formula, functional, segregation energy relative to the bulk [eV], electron injection barrier shift [eV]
"In substituting for Si in plane 2 (site 2, 4 Si neighbors) at the a-Ti0.33Si0.67/Si interface, sample 4", "r2SCAN (our DFT code, on VASP's structure, k points: 4, spin orbit: False)", -0.77, 0.213
"As in a void of the film (site 1, with 4 Ti and 3 Si as neighbours) at a contact of amorphous Ti0.50Si0.50 on Si, sample 23", HSE06 + SOC, -1.30, -0.04
"Sn substituting for Si in plane 3 (site 1, 4 Si neighbors) at the a-Ti0.50Si0.50/Si interface, sample 7", HSE06 + SOC, 0.16, -0.057
"Ga substituting for Si on the film side of the interface between Si and amorphous Ti0.50Si0.50 (sample 3, site 1, coordinated by 4 Ti and 3 Si)", HSE06 + SOC, -1.14, 0.041
"amorphous Ti0.50(Si,Ge)0.50 contact to Si0.5Ge0.5 with P replacing Ge at film site 6 (neighbors: 5 Ti + 2 Si, sample 6)", "HSE06 (VASP, unrelaxed, cutoff ev: 420, datasets: semicore, k points: 2)", -1.20, -0.054
"Ga substituting for Si in plane 3 (site 3, 4 Si neighbors) at the a-Ni0.50Si0.50/Si interface, sample 4", HSE06 + SOC, -0.36, 0.431
B_Si defect coordinated to 1 Ti and 4 Si at site 4 in plane 2 of Si/a-Ti0.50Si0.50 junction sample 7, "HSE06 (our DFT code, unrelaxed)", -0.46, 0.298
B_Si defect coordinated to 2 Pt and 2 Si at site 1 in plane 1 of Si/a-Pt0.50Si0.50 junction sample 2, HSE06 + SOC, -0.34, 0.036
"Sn for Si in plane 1 (site 2, with 3 Co and 4 Si as neighbours) at a contact of amorphous Co0.50Si0.50 on Si, sample 1", HSE06 + SOC, 0.08, -0.03
"aluminum dopant replacing silicon at site 3 of atomic plane 3 (coordinated by 4 Si) at the interface between silicon and amorphous Ti0.50Si0.50, wide sample 3", HSE06 + SOC, -1.34, 0.186
"selenium dopant replacing silicon at site 1 of atomic plane 4 (coordinated by 4 Si) at the interface between silicon and amorphous Ti0.50Si0.50, wide sample 1", "r2SCAN (our DFT code, on VASP's structure)", -1.41, -0.240
"substitutional As on Ge site 6 (7 Ti, 1 Ge and 1 Si neighbors) in the amorphous Ti0.50(Si,Ge)0.50 contact film on Si0.5Ge0.5 (sample 4)", "r2SCAN (VASP, unrelaxed, k points: 2)", -1.15, 0.000
"P for Si in plane 5 (site 1, with 4 Si as neighbours) at a contact of amorphous Ti0.50Si0.50 on Si, sample 17", "r2SCAN (VASP, unrelaxed, k points: 2)", -0.29, -0.959
"C substituting for Si on the film side of the interface between Si and amorphous Ti0.50Si0.50 (sample 1, site 1, coordinated by 4 Ti and 1 Si)", HSE06 + SOC, -0.66, -0.073
"B-doped a-Ti0.33(Si,Ge)0.67/Si0.5Ge0.5 junction (dopant in place of Ge at film site 1, adjacent to 1 Ti and 4 Ge, sample 2)", HSE06 + SOC, -0.07, 0.120
S_Si defect coordinated to 2 Ti and 3 Si at site 2 in plane 2 of Si/a-Ti0.50Si0.50 junction sample 14, HSE06 + SOC, -2.53, 0.440